DFT results

Compound  Space group  Case  Theory  Remark  Result
In3AlP3As  Pmm2  neutral Al vacancy, 32-atom cell, from the pure elements  DFT (PBEsol)  doubtful  formation energy E_f 4.78 eV
Y5Si3  P63/mcm  Sr substituting for Y (15-fold site), 1 in 20  PET-MAD-S 1.6 (machine-learned potential)  -  energy of substitution 0.96 eV
ZnSiN2  I-42d  -  r²SCANh  -  calculated largest Eg near the Fermi energy 4.549 eV; calculated occupied-unoccupied gap 4.549 eV
VBiO3  Pnma  (100) surface, 11.2 Å film  HSE12  -  calculated energy band gap 2.70 eV